With rev-vdW-DF2//r2SCAN+rVV10, we obtain for the reaction O-H* + HfI4 → O-HfI3* + HI (first ligand exchange) on low-cristobalite SiO$_2$(101) with 4.9 single silanol groups per square nanometre (1.63 nm² cell) (remark: not checked against measurements) a reactant adsorption energy (negative if bound) of -0.86 eV, an E$_{rxn}$ (separated products vs. separated reactants) of -0.32 eV, a reaction energy from separated reactants to separated products, best site found of -0.62 eV, a pre-desorption reaction energy, from separated reactants to adsorbed products of -0.72 eV and an energy needed to release the adsorbed product into the gas phase of 0.39 eV. Calculations on the reaction SiCl4(g) → SiCl3* + Cl* (dissociative adsorption) at the two atoms of one dimer (bare Si and bare Si) on otherwise passivated Si(001)-(2×1):Cl surface (2.36 nm² cell) with HSE06-D3(BJ)//r2SCAN+rVV10 (remark: not checked against measurements) yield an E$_{ads}$ before reaction (negative = bound) of -0.64 eV and an energy change on forming the product from the separated reactants of -2.30 eV.